Simulation summary

When GaS2Sc6Te3 (space group C2/m, #12) is calculated with r²SCAN+rVV10, the bulk modulus B0 is 79 GPa. When CuO2Zr4 (space group Cmcm, #63) is calculated with PBEsol, the bulk modulus B0 is 177 GPa. When Y3VO6 (space group Cmc21) is calculated with r2SCAN, the bulk modulus B0 is 145 GPa. We ran r2SCAN on Pr2Sn3Bi (space group Amm2) and found that its bulk modulus B0 is 57 GPa. When ordered Mg0.25Zn0.75Se (space group I-42m, #121) is calculated with r²SCAN+rVV10, the bulk modulus B0 is 63 GPa. We ran r²SCAN+rVV10 on NaBi5Ta4O18 (space group Cm) and found that its bulk modulus B0 is 82 GPa. When MoO28Ta8Zn7 (space group P1, #1) is calculated with r2SCAN, the bulk modulus B0 is 127 GPa. We ran r²SCAN+U on BiCu2O4 (space group I41/a) and found that its bulk modulus B0 is 156 GPa. When CoFeSi2 (space group P21, #4) is calculated with r2SCAN, the bulk modulus B0 is 234 GPa. When NiTi5Nb18O36 (space group P3) is calculated with r²SCAN+U, the bulk modulus B0 is 163 GPa. When O8W3 (space group Cmmm, #65) is calculated with r2SCAN, the bulk modulus B0 is 293 GPa. We ran r2SCAN on AgRbS3Zr (space group Cmcm, #63) and found that its bulk modulus B0 is 39 GPa. When InPdZn (space group Cmcm, #63) is calculated with r2SCAN, the bulk modulus B0 is 106 GPa. We ran r2SCAN on CaF6Sn (space group R-3, #148) and found that its bulk modulus B0 is 7 GPa. When AsO4Tl3 (space group P63, #173) is calculated with r²SCAN+rVV10, the bulk modulus B0 is 16 GPa. We ran r²SCAN+rVV10 on Sb2TeS2 (space group Pnma) and found that its bulk modulus B0 is 19 GPa. We ran r²SCAN+rVV10 on LaSc3Se6 (space group P21/m, #11) and found that its bulk modulus B0 is 71 GPa. When Ba2O3Zn (space group C2/c, #15) is calculated with PBEsol, the bulk modulus B0 is 83 GPa. When PSn3Zr5 (space group P63/mcm, #193) is calculated with r2SCAN, the bulk modulus B0 is 117 GPa. We ran r2SCAN on B2Co3Li2 (space group Pbam, #55) and found that its bulk modulus B0 is 155 GPa. When PrRhSi2 (space group Cmcm, #63) is calculated with r2SCAN, the bulk modulus B0 is 125 GPa. We ran r²SCAN+rVV10 on In31RuS32Te16 (space group Cm, #8) and found that its bulk modulus B0 is 20 GPa. We ran r2SCAN on PSc4Se3 (space group Cmmm, #65) and found that its bulk modulus B0 is 89 GPa. When C2GeV3 (space group P63/mmc, #194) is calculated with r2SCAN, the bulk modulus B0 is 201 GPa. We ran r2SCAN on PbSb2O6-type O6Sb2Sr (space group P-31m, #162) and found that its bulk modulus B0 is 102 GPa. We ran r²SCAN+rVV10 on CaDy2Te4 (space group P2/m, #10) and found that its bulk modulus B0 is 37 GPa. We ran r2SCAN on AcCdIn2 (space group Pnma, #62) and found that its bulk modulus B0 is 52 GPa. We ran r2SCAN on Y3MnB7 (space group Cmcm) and found that its bulk modulus B0 is 164 GPa. We ran r²SCAN+rVV10 on CdSe3Zn2 (space group Imm2, #44) and found that its bulk modulus B0 is 63 GPa. When Sb4SeS2 (space group R-3m) is calculated with r²SCAN+D4, the bulk modulus B0 is 33 GPa. We ran r2SCAN on In4O9Sr3 (space group R32, #155) and found that its bulk modulus B0 is 128 GPa. We ran r2SCAN on AgAuS2 (space group C2/m, #12) and found that its bulk modulus B0 is 32 GPa.